Simulation summary

hexagonal AlGaNAs in #187 / PBE+D3(BJ) (remark: doubtful) / lattice parameter c: 6.700 angstrom
orthorhombic SnMoO$_5$ in #38, under 15 GPa pressure / DFT (PBE) / calculated E$_g$: 0.0 eV
K2AuSbCl6 in Fm-3m / PET-OMat-S (machine-learned potential) / E$_f$: -1.3 eV/atom
orthorhombic IrCo$_2$Ni in #47 / DFT (PBE) (remark: not the ground state) / a: 2.584 angstrom / b-axis length: 3.606 angstrom / lattice parameter c: 5.116 angstrom / calculated density: 12.85 g/cm^3 / nearest-neighbor distance averaged over all atoms: 2.502 angstrom / d$_{min}$(Ni–first shell): 2.535 angstrom
antiperovskite K$_3$OCl / DFT-LDA / calculated lowest direct bandgap: 0.869 eV
tetragonal SrPbSn$_2$O$_6$ in #123 / SevenNet-0 (machine-learned potential) / bulk modulus B$_0$: 144 GPa
trigonal WMoSe$_3$Te in #156, [11$\bar{2}$0] axis strained by -2.25%, remaining dimensions unchanged / DFT-LDA (remark: doubtful) / effective mass of electrons: 0.49 m_e
Al2PAs in P-4m2, on the lattice of Ga2PAs / HSE06@PBE / calculated E$_g$: 1.9 eV